DFT results

| Crystal | Case | Theory | Remark | Forward-barrier shift from zero-point motion with hydrogen [eV] | Zero-point vibrational energy (ZPVE) correction to the forward barrier height, deuterium case [eV] | Zero-point correction to the reverse barrier with hydrogen [eV] | ΔE_ZPE,rev (D) [eV] | Change in reaction energy due to zero-point energy, for hydrogen [eV] | Zero-point energy contribution to ΔE of reaction, with deuterium [eV] |
|---|---|---|---|---|---|---|---|---|---|
| HfO2/Si(001) interface with a nearby oxygen vacancy | 2.7 Å into the amorphous HfO2 from interface 1, the upper (001) face of Si against HfO2, total charge 0, reaction: the O vacancy + H2 → 2 H on its cations | r2SCAN | one path at one site in one model; the start was held apart, and is no minimum; the H2 is bound to the site; a doubtful saddle; no saddle lies above both ends; only H's modes are counted; not checked against measurements | 0.000 | 0.000 | 0.029 | 0.020 | -0.029 | -0.020 |
| a Ge dangling bond (backed by two Ge and one Si) near the interface of SiO2 on relaxed Si0.25Ge0.75(001) | 0.5 Å into the Si0.25Ge0.75 from interface 2, total charge 0, reaction: Ge-H → H in one of that atom's back bonds | r2SCAN | one path at one site in one model; the products have a lower arrangement; only H's modes are counted; the same calculation in HSE06 missed its lab check | -0.057 | -0.040 | -0.022 | -0.015 | -0.035 | -0.025 |
| AsGaIn≡As• near Al2O3 on As-terminated In0.5Ga0.5As(001) | 1.4 Å into the In0.5Ga0.5As from interface 2, the lower As-terminated (001) face of In0.5Ga0.5As against Al2O3, total charge 0, reaction: among the atoms of As-H + HCl, a step that breaks As-H, As-H and Ga-As and forms As-As and H-H | r2SCAN | one path at one site in one model; a more direct path may be much lower; only H's modes are counted, with one too many at the saddle; not checked against measurements | -0.074 | -0.053 | -0.033 | -0.024 | -0.041 | -0.029 |